DFT results

tetragonal As1 Ba1 Pt2(110) surface [#122], 5.5 Å slab by PBEsol → electronic density of states near the Fermi level (within about 0.2 eV) 0.419 states/eV per atom
tetragonal Au5 Hf1 Zn4(110) surface [#123], 4.4 Å slab by PBEsol → electronic density of states near the Fermi level (within about 0.2 eV) 0.577 states/eV per atom
Hf5Pd3 [P4/mmm], (110) surface, 9.1 Å film by r²SCAN+SOC → electronic density of states near the Fermi level (within about 0.2 eV) 0.750 states/eV per atom
hexagonal In3 Ni1 Sn2 Y3 [#189] by mBEEF → electronic density of states near the Fermi level (within about 0.2 eV) 0.532 states/eV per atom
rhombohedral Ag1 Pt4(10-11) surface [#166], 9.5 Å slab by optPBE-vdW → electronic density of states near the Fermi level (within about 0.2 eV) 1.364 states/eV per atom
tetragonal Ga1 Pd1 Zr2(110) surface [#123], 10.7 Å slab by r²SCAN+SOC → electronic density of states near the Fermi level (within about 0.2 eV) 0.754 states/eV per atom
CoGe [Pnma] by optB86b-vdW → electronic density of states near the Fermi level (within about 0.2 eV) 0.777 states/eV per atom
tetragonal Hf1 Ir2 Y1 [#123] by HSE06 → electronic density of states near the Fermi level (within about 0.2 eV) 0.393 states/eV per atom, mean Fermi speed 5.693 10⁵ m/s
Au2AgCuIn [R3m], (11-20) surface, 8.9 Å film by r²SCAN+SOC (remark: doubtful) → electronic density of states near the Fermi level (within about 0.2 eV) 0.336 states/eV per atom
CoPt2Ni [R-3m], (11-20) surface, 5.3 Å film by HSE06 → electronic density of states near the Fermi level (within about 0.2 eV) 0.176 states/eV per atom, spin polarisation in the vicinity of the Fermi level 3.28 %, largest local magnetic moment (spin contribution) 2.422 μB
tetragonal Al4 Cu3 Mn1(110) surface [#123], 8.2 Å slab by HISS → electronic density of states near the Fermi level (within about 0.2 eV) 0.194 states/eV per atom, spin polarisation in the vicinity of the Fermi level -26.59 %, largest local magnetic moment (spin contribution) 4.262 μB
orthorhombic Co2 Ni4 Pt1(010) surface [#44], 3.5 Å slab by r²SCAN → electronic density of states near the Fermi level (within about 0.2 eV) 0.961 states/eV per atom, spin polarisation in the vicinity of the Fermi level -69.16 %, largest local magnetic moment (spin contribution) 2.141 μB
hexagonal In1 Pd2 Ti1 [#194] by LDA → electronic density of states near the Fermi level (within about 0.2 eV) 0.419 states/eV per atom
La3Ta2N6, (101) film, about 12 Å thick, with V for the outermost Ta by PBEsol → electronic density of states near the Fermi level (within about 0.2 eV) 0.228 states/eV per atom
tetragonal Co1 Ga1 Mn1(100) surface [#107], 7.4 Å slab by HSE12 → electronic density of states near the Fermi level (within about 0.2 eV) 0.227 states/eV per atom, spin polarisation in the vicinity of the Fermi level -8.84 %, largest local magnetic moment (spin contribution) 4.255 μB
VWSn [I4/mmm], (101) surface, 9.4 Å film by r²SCAN+SOC → electronic density of states near the Fermi level (within about 0.2 eV) 0.849 states/eV per atom
Cr4AlGeC2 [P-6m2], (11-20) surface, 4.3 Å film by HSE06 → electronic density of states near the Fermi level (within about 0.2 eV) 0.235 states/eV per atom, spin polarisation in the vicinity of the Fermi level 24.07 %, largest local magnetic moment (spin contribution) 2.949 μB
tetragonal Ca1 Cu4 Zn2(101) surface [#139], 3.9 Å slab by WC (remark: doubtful: the k-mesh, or the interpolation on it, may be too coarse) → electronic density of states near the Fermi level (within about 0.2 eV) 0.323 states/eV per atom
orthorhombic PdSn(110) surface, 5.0 Å slab by PBEsol (remark: doubtful) → electronic density of states near the Fermi level (within about 0.2 eV) 0.333 states/eV per atom
BaCa [P4/nmm], (101) surface, 8.3 Å film by vdW-DF3-opt2 → electronic density of states near the Fermi level (within about 0.2 eV) 1.732 states/eV per atom
Y8Ag2Ga, (100) film, about 8 Å thick (on the ordered crystal's own axes), with Cd for the outermost Ag by LDA → electronic density of states near the Fermi level (within about 0.2 eV) 1.332 states/eV per atom
orthorhombic Ba3 Ge4(010) surface [#71], 12.4 Å slab by r²SCAN+SOC → electronic density of states near the Fermi level (within about 0.2 eV) 0.446 states/eV per atom
Au8Sn [I4/mmm], (001) surface, 8.2 Å film by r²SCAN (remark: doubtful) → electronic density of states near the Fermi level (within about 0.2 eV) 0.245 states/eV per atom
tetragonal As1 Ge1 Nb1(100) surface [#129], 10.7 Å slab by LDA → electronic density of states near the Fermi level (within about 0.2 eV) 0.570 states/eV per atom